crystal, space group, theory, remark, result
MgSbTe2I, "C2/m, no. 12", GGA-PBEsol, -, arithmetic mean of the Voigt and Reuss shear moduli 15.92 GPa; Young's modulus (Voigt–Reuss–Hill average) 39.84 GPa; polycrystalline Poisson's ratio ν (Hill average) 0.251; longitudinal wave velocity of the polycrystalline aggregate 2.941 km s⁻¹; transverse elastic wave velocity in the polycrystal 1.695 km s⁻¹
YMnC, "P42/mmc, no. 131", PET-OMat-S (machine-learned potential), not the ground state, arithmetic mean of the Voigt and Reuss shear moduli 52.37 GPa; Young's modulus (Voigt–Reuss–Hill average) 134.1 GPa; C11 212.5 GPa; C12 57.56 GPa; C13 64.59 GPa; C33 133.9 GPa
LiVNO, "Pmmn, no. 59", PET-OMAD-S (machine-learned potential), -, arithmetic mean of the Voigt and Reuss shear moduli 119.3 GPa; Young's modulus (Voigt–Reuss–Hill average) 289.3 GPa; polycrystalline Poisson's ratio ν (Hill average) 0.213; longitudinal wave velocity of the polycrystalline aggregate 8.557 km s⁻¹; transverse elastic wave velocity in the polycrystal 5.170 km s⁻¹; θ_D from elastic constants 844.7 K
Ba2ZnCd, Imm2, PET-OMat-S (machine-learned potential), -, arithmetic mean of the Voigt and Reuss shear moduli 7.96 GPa; Young's modulus (Voigt–Reuss–Hill average) 20.81 GPa; polycrystalline Poisson's ratio ν (Hill average) 0.307; longitudinal wave velocity of the polycrystalline aggregate 2.330 km s⁻¹; transverse elastic wave velocity in the polycrystal 1.229 km s⁻¹; θ_D from elastic constants 124.3 K